Simulation summary

HSE06 predicts that Ti2TaAl (space group P4/mmm, No. 123) has a density of states within about 0.2 eV of the Fermi level of 0.680 states/eV per atom and a mean Fermi velocity of 4.639 10⁵ m/s.
PBEsol gives Ti4Mo3 (space group C2/m) (-3% biaxial strain in the (100) plane) a density of states within about 0.2 eV of the Fermi level of 1.172 states/eV per atom, an energy relative to the unstrained cell of 18.43 meV/atom and a mean in-plane stress, positive in tension of -6.114 GPa.
HISS gives Hf3CoO (space group Cmcm, No. 63) a density of states within about 0.2 eV of the Fermi level of 0.333 states/eV per atom.
PBEsol predicts that MoFe3 (space group P63/mmc, No. 194) has a density of states within about 0.2 eV of the Fermi level of 1.216 states/eV per atom, a spin polarisation near the Fermi level of -20.26 % and a largest spin moment on one atom of 0.393 μB.
r²SCAN gives Ru3As (space group Pm-3n, No. 223) a density of states within about 0.2 eV of the Fermi level of 1.615 states/eV per atom.
r²SCAN predicts that RhNi3Pd2 (space group P4/mmm, No. 123) has a density of states within about 0.2 eV of the Fermi level of 1.053 states/eV per atom, a spin polarisation near the Fermi level of -69.43 % and a largest spin moment on one atom of 0.993 μB.
optB88-vdW gives NaInBi (space group P1, No. 1) a density of states within about 0.2 eV of the Fermi level of 0.114 states/eV per atom.
HSE06 predicts that Hf2RhCu3Al2 (space group P3m1) has a density of states within about 0.2 eV of the Fermi level of 0.407 states/eV per atom.